At the transition-state theory on PBE0-D3(BJ) level, the gas-phase reaction B(NEt2)3 + NH3 → B(NH2)(NEt2)2 + HNEt2 (remark: not checked against measurements; the barrier from the reactants' complex may be much higher) shows a log10 of the rate per molecule in s⁻¹ under 100 Pa of the co-reactant (200 °C) of -10.6, a log10 of the rate per molecule in s⁻¹ under 100 Pa of the co-reactant (300 °C) of -8.3 and a log10 of the rate per molecule in s⁻¹ under 100 Pa of the co-reactant (400 °C) of -6.6. According to transition-state theory on ωB97M-V//PBE0-D3(BJ), the gas-phase reaction RuF5 + SiH4 → RuHF4 + SiH3F (remark: not checked against measurements; the reactants first form a complex; oxidative addition wasn't searched; at the collision or kT/h limit) has a log10 of the rate per molecule in s⁻¹ under 100 Pa of the co-reactant (300 °C) of 6.8. According to transition-state theory on CCSD(T)//PBE0-D3(BJ), the gas-phase reaction WCl5 + H2 → WHCl4 + HCl (remark: not checked against measurements; spin-orbit coupling is treated only roughly) has a log10 of the rate per molecule in s⁻¹ under 100 Pa of the co-reactant (200 °C) of -8.2, a log10 of the rate per molecule in s⁻¹ under 100 Pa of the co-reactant (300 °C) of -6.1 and a log10 of the rate per molecule in s⁻¹ under 100 Pa of the co-reactant (400 °C) of -4.6. According to transition-state theory on r2SCAN-D4//PBE0-D3(BJ), the gas-phase reaction TaI5 + H2S → TaI4(SH) + HI (remark: not checked against measurements; the barrier from the reactants' complex may be much higher) has a log10 of the rate per molecule in s⁻¹ under 100 Pa of the co-reactant (200 °C) of 0.5, a log10 of the rate per molecule in s⁻¹ under 100 Pa of the co-reactant (300 °C) of 0.8 and a log10 of the rate per molecule in s⁻¹ under 100 Pa of the co-reactant (400 °C) of 1.0. At the transition-state theory on PBE0-D3(BJ) level, the gas-phase reaction Ni(EtCp)2 + HF → Ni(EtCp)F + EtCpH (remark: not checked against measurements; the saddle lies below the separated products; the barrier from the reactants' complex may be much higher) shows a log10 of the rate per molecule in s⁻¹ under 100 Pa of the co-reactant (200 °C) of -2.8, a log10 of the rate per molecule in s⁻¹ under 100 Pa of the co-reactant (300 °C) of -1.9 and a log10 of the rate per molecule in s⁻¹ under 100 Pa of the co-reactant (400 °C) of -1.2. According to transition-state theory on ωB97M-V//PBE0-D3(BJ), the gas-phase reaction Ir(iPr-amd)(C2H4)2 + NH3 → Ir(NH2)(C2H4)2 + HiPr-amd (iPr-amd: N,N'-diisopropylacetamidinato) (remark: not checked against measurements; the saddle lies below the separated products; the barrier from the reactants' complex may be much higher) has a log10 of the rate per molecule in s⁻¹ under 100 Pa of the co-reactant (200 °C) of -5.4, a log10 of the rate per molecule in s⁻¹ under 100 Pa of the co-reactant (300 °C) of -2.7 and a log10 of the rate per molecule in s⁻¹ under 100 Pa of the co-reactant (400 °C) of -0.8. At the transition-state theory on ωB97M-V//PBE0-D3(BJ) level, the gas-phase reaction WO2I2 + H2 → WO2HI + HI (remark: not checked against measurements) shows a log10 of the rate per molecule in s⁻¹ under 100 Pa of the co-reactant (200 °C) of -12.1, a log10 of the rate per molecule in s⁻¹ under 100 Pa of the co-reactant (300 °C) of -9.3 and a log10 of the rate per molecule in s⁻¹ under 100 Pa of the co-reactant (400 °C) of -7.3. At the transition-state theory on ωB97M-V//PBE0-D3(BJ) level, the gas-phase reaction WO2I2 + SiH4 → WO2HI + SiH3I (remark: not checked against measurements) shows a log10 of the rate per molecule in s⁻¹ under 100 Pa of the co-reactant (200 °C) of -9.7, a log10 of the rate per molecule in s⁻¹ under 100 Pa of the co-reactant (300 °C) of -7.5 and a log10 of the rate per molecule in s⁻¹ under 100 Pa of the co-reactant (400 °C) of -6.0.